Crystal	System	Theory	Remark	Integrated IR absorption intensity per cell, polarised along the surface normal [km/mol]
fully passivated Si(100)-2×1 with one NH₂ on each dimer atom along one side of the row and one H on each along the other	band of the rock of NH2 bonded to Si (4 modes per cell), 1.2 nm² cell	DFT-PBEsol	not checked against measurements	0.1
amorphous SiO2 with 4.1 OH per nm²	band of the antisymmetric Si-C stretch of CH3 bonded to Si (mixed with the rock of CH3 bonded to Si; skeletal bend at Si bonded to two C, N and O; one mode per cell) at the reacting site before the step O-H* + O-SiMe2(NMe2)* → (O)2SiMe2* + HNMe2 (earlier: SiMe2(NMe2)2 binds at O-H and loses NMe2 as HNMe2), 1.5 nm² cell	r²SCAN+rVV10	not checked against measurements; one small patch, and a learned potential made the glass	0.0
β-Si3N4(0001) with 6.0 NH2 and 6.0 NH per nm²	band of the rock of NH2 bonded to Si (3 modes per cell) at the reacting site after the step N-H* + Hf(MeCp)2Me(OMe) → N-Hf(MeCp)2(OMe)* + CH4, 1.5 nm² cell	rev-vdW-DF2	not checked against measurements; the product may have lower forms	2.2